Computed values

crystal & space group & case & measured & theory & remark & electron effective mass m* [m_e] \\
\hline
calcium ferrite-type CaAl2O4 & Pnma & at 4 GPa & - & DFT (PBEsol) & - & 0.82 \\
Tl$_{4}$HClBr$_{2}$ & P2/m & - & - & DFT (PBEsol) & - & 0.25 \\
MgZnSn$_{2}$P$_{4}$O$_{16}$ & C2/m & (001) in-plane biaxial strain of +3%, no out-of-plane cell relaxation & - & DFT (PBEsol) & - & 0.47 \\
C$_{5}$H$_{11}$NO$_{2}$ & P2$_{1}$/c & 6 GPa & - & r²SCAN+D3(BJ) & doubtful: two programs disagree under rVV10 & 3.76 \\
Na$_{2}$ScInCl$_{6}$ & R3 & R3 ordered phase, 50% dissimilar pairs & - & DFT (r2SCAN) & doubtful & 6.46 \\
BaZrSn$_{2}$O$_{6}$ & P4mm & - & - & OFR2 & - & 0.64 \\
carbon dioxide phase I & - & 1 GPa & - & r²SCAN+D3(BJ) & - & 0.71 \\
stishovite (silica) & P4$_{2}$/mnm & - & SiO2 (amorphous): electron mass = 0.5 m_e (film, tunnelling effective mass, thermally grown thin oxide, Fowler-Nordheim tunnelling) & DFT (PBEsol) & - & 0.43 \\
C$_{2}$H$_{6}$N$_{10}$O$_{2}$ & P-1 & - & - & DFT (r2SCAN) & doubtful & 3.05 \\
BaBiSbO$_{6}$ & P312 & cell parameters taken from BaBiAsO$_{6}$ & - & DFT (PBEsol) & - & 0.50 \\
C$_{2}$H$_{4}$N$_{4}$ & P2$_{1}$/c & 1.5 GPa & - & HSEsol & - & 1.49 \\
C$_{6}$H$_{4}$BCl$_{3}$N$_{2}$Se & C2/m & 3 GPa & - & TASK & - & 2.43 \\
CuBS2 & P21 & - & - & DFT (PBEsol) & - & 0.74 \\
PbCdSSe & R-3m & - & - & AM05 & - & 0.19 \\
indium(III) oxide (In$_{2}$O$_{3}$) & C2/m & (001) biaxial strain, ε = +1.5% & unstrained In2O3 (Ia-3): electron mass = 0.3 m_e (density-of-states) & DFT (r2SCAN) & - & 0.16 \\
strontium metatantalate (SrTa$_{2}$O$_{6}$) & C2/m & (100) biaxial strain, ε = +1.5% & - & DFT (r2SCAN) & - & 1.16 \\
Ga$_{3}$Al$_{4}$P$_{6}$N & R3m & - & - & AK13 & - & 0.29 \\
Pb$_{3}$Cd$_{2}$S$_{5}$ & R-3m & - & - & DFT (r2SCAN) & doubtful & 0.24 \\
Ba$_{2}$I$_{3}$Br & P-3m1 & - & - & DFT (r2SCAN) & doubtful: two programs disagree under PBEsol & 0.47 \\
spinel zinc gallate & Fd-3m & - & - & AM05 & - & 0.24 \\
thiourea (CH$_{4}$N$_{2}$S) phase VI & - & 1 GPa & - & r²SCAN+D3(BJ)-ATM & - & 1.86 \\
Si$_{2}$C$_{3}$ & C2/m & -1% uniaxial strain parallel to [100] & - & TASK & - & 0.54 \\
C$_{6}$H$_{13}$ClN$_{2}$ & Cmc2$_{1}$ & 1 GPa & - & HSE06+D3(BJ) & - & 1.25 \\
CsRbNiC$_{2}$ & P-6m2 & - & - & DFT (PBEsol) & - & 0.28 \\